DFT results

- Nb2Ti2C3 in C2/m, #12: r2SCAN G-modulus 135 GPa, tensile modulus 336 GPa
- CsKCa6Ge2As2 in P2/m: r2SCAN G-modulus 15 GPa, tensile modulus 36 GPa
- AgBa2Li2AsTe2 in P6_3/mmc, #194: r2SCAN+rVV10 G-modulus 24 GPa, tensile modulus 59 GPa
- TaNaCs2Te4 in C2/c, #15: r2SCAN+rVV10 G-modulus 5 GPa, tensile modulus 12 GPa
- Pd3Se8 in R-3, #148: r2SCAN G-modulus 12 GPa, tensile modulus 35 GPa
- Sc3CsO2N2 in P2_1/m, #11: r2SCAN+rVV10 G-modulus 33 GPa, tensile modulus 82 GPa
- Pd4Si in Cmmm, #65: r2SCAN G-modulus 57 GPa, tensile modulus 154 GPa; vs measured: Pd4Si (amorphous): shear modulus = 35.5 GPa (293 K), Young's modulus = 88 GPa
- Y6Dy9H4O15F11 in Cm, #8: r2SCAN G-modulus 72 GPa, tensile modulus 186 GPa
- Cu2Mg5Zn10Te16 in I-42m: r2SCAN G-modulus 20 GPa, tensile modulus 53 GPa
- Pt3Ba2Ge3 in P6_3/mcm, #193: r2SCAN+rVV10 G-modulus 27 GPa, tensile modulus 71 GPa
- CoRb2Te3O12 in P4_332, #212: r2SCAN+U G-modulus 86 GPa, tensile modulus 209 GPa
- PtPdGe2 in P2_1/m, #11: r2SCAN G-modulus 60 GPa, tensile modulus 158 GPa
- BiMnHf in P4/nmm, #129: r2SCAN G-modulus 29 GPa, tensile modulus 77 GPa
- PbSrTe2 in R-3m, #166: r2SCAN+rVV10 G-modulus 23 GPa, tensile modulus 59 GPa
- Ni4W2Ta3 in P4/mmm, #123: r2SCAN G-modulus 106 GPa, tensile modulus 278 GPa
- Ni6NbTa in P-6m2, #187: r2SCAN G-modulus 102 GPa, tensile modulus 268 GPa
- Zr9Sc4S24 in C2/m, #12: r2SCAN+rVV10 G-modulus 27 GPa, tensile modulus 66 GPa
- ZnNa2SiSe3S in Pc, #7: r2SCAN+rVV10 G-modulus 13 GPa, tensile modulus 33 GPa
- ZnNb3 in P4/nmm, #129: r2SCAN G-modulus 19 GPa, tensile modulus 56 GPa
- TcBa4O6 in P4/mmm, #123: r2SCAN G-modulus 51 GPa, tensile modulus 132 GPa
- Al32SbN31 in P-43m, #215: r2SCAN G-modulus 122 GPa, tensile modulus 304 GPa
- Ni13Pd2 in P-1: r2SCAN G-modulus 65 GPa, tensile modulus 175 GPa
- Mg4BiSe2I in I-4, #82: r2SCAN G-modulus 13 GPa, tensile modulus 34 GPa
- Cu7PbCa8F32 in P1, #1: r2SCAN+U G-modulus 33 GPa, tensile modulus 87 GPa
- Mo36Se43 in P3: r2SCAN G-modulus 13 GPa, tensile modulus 36 GPa
- TlIn3(BO3)4 in R-3c: r2SCAN+rVV10 G-modulus 70 GPa, tensile modulus 184 GPa
- La2ON in R-3m, #166: r2SCAN G-modulus 68 GPa, tensile modulus 173 GPa
- Hf2Sc4C4IBr in Pmma, #51: r2SCAN G-modulus 84 GPa, tensile modulus 204 GPa
- Cr5FeMn2N8 in P4/mmm, #123: r2SCAN G-modulus 163 GPa, tensile modulus 401 GPa
- IrPtSrKO6 in P2_1/m, #11: r2SCAN G-modulus 24 GPa, tensile modulus 63 GPa
- Sn3MgBa3 in Pmmn, #59: r2SCAN G-modulus 19 GPa, tensile modulus 46 GPa
- Al2Ru2Ca2B in C2/m, #12: r2SCAN G-modulus 33 GPa, tensile modulus 86 GPa